First-principles data

When a nearest-neighbor Va_{P}–Zn_{Ga} pair in GaP (gallium phosphide) (charge +1, spin 1/2, about C3v symmetry, nucleus: P with 4 Ga at 2.32 to 2.39 Å, 2.32 Å from the atom with the most spin, mean of 3 alike) is calculated with PBEsol on HSE06 geometries (remark: this charge is never the stable one; the isotropic part lacks core polarization; in a test radical the isotropic part was over 25% off the all-electron value), the ³¹P isotropic hyperfine interaction a_iso is 5.19 MHz and the dipolar ³¹P hyperfine coupling T (A∥ = A_iso + 2T) is 7.60 MHz.
We ran r2SCAN on HSE06 geometries on In on P's site in zinc-blende InP in F-43m (charge -1, spin 1/2, about Cs symmetry, nucleus: P with 4 In at 2.56 to 2.57 Å, 4.26 Å from the atom with the most spin, mean of 2 alike) (remark: the isotropic part lacks core polarization) and found that its ³¹P isotropic hyperfine interaction a_iso is 92.6 MHz and its dipolar ³¹P hyperfine coupling T (A∥ = A_iso + 2T) is 20.4 MHz.